DFT results

| crystal | space group | case | method | remark | result |
|---|---|---|---|---|---|
| Pd2Ta5Mo2N6 | P3m1 | (0001) face | DFT (r2SCAN) | - | ΔE_ads of undissociated H2 at the r²SCAN level -0.27 eV |
| MoSi | P4/nmm | - | DFT (r2SCAN) | - | majority-minus-minority spin polarisation of the current 0.00 %; minimum plasma frequency over all directions 3.46 eV; largest plasma energy ħω_p along any direction 4.00 eV; resistivity scaling figure of merit ρ0 × λ 18.3 10⁻¹⁶ Ω m²; product of bulk resistivity and mean free path along the most favourable axis 16.9 10⁻¹⁶ Ω m²; (ρλ)_max (worst axis) 21.9 10⁻¹⁶ Ω m² |
| LuTiO3 perovskite | - | - | r2SCAN+U | - | K0 189 GPa |
| Nd2MgGeO6 | P21/c | (010) face, against: GaAs | band alignment (HSE06, as a correction to r2SCAN) | 4f levels left out | ΔEc relative to GaAs (HSE06) 2.83 eV; HSE06 valence band offset (hole barrier) from GaAs 2.41 eV; HSE06 barrier min(Φe, Φh) for injection from GaAs at the most stable surface 2.41 eV |
| Sr8PtBi5 | I-4 | - | r2SCAN+rVV10 | - | total magnetic moment per atom 0.00 μB/atom |
| LiHgAl3Si3O12 | P-1 | - | DFT (r2SCAN) | - | cell volume per atom 10.5 Å³ per atom |
| Ba4Sr5Mn8GeO27 | R-3m | - | DFT (r2SCAN) | - | mass density 5.59 g/cm^3; energy relative to the most stable decomposition products 52 meV per atom; E_coh 5.31 eV/atom |
| Sc2ON | I41/amd | (105) face | DFT (r2SCAN) | - | WF 2.20 eV |
| Al3SbP2 | P-421m | - | r2SCAN+rVV10 | - | cell volume per atom 23.0 Å³ per atom |
| K2PbTi2O6 | I4/mmm | - | r2SCAN+rVV10 | - | mass density 4.96 g/cm^3; energy relative to the most stable decomposition products 43 meV per atom; E_coh 5.51 eV/atom |
| orthorhombic BaCl2 | Pnma | - | DFT (r2SCAN) | - | total magnetic moment per atom 0.00 μB/atom |
| Hg3Ga2Sn6I14Br2Cl8 | P-1 | - | HSE06+D3 | - | calculated direct band gap 2.64 eV; calculated Eg^SOC 2.52 eV; mass density 4.90 g/cm^3; energy relative to the most stable decomposition products 48 meV per atom |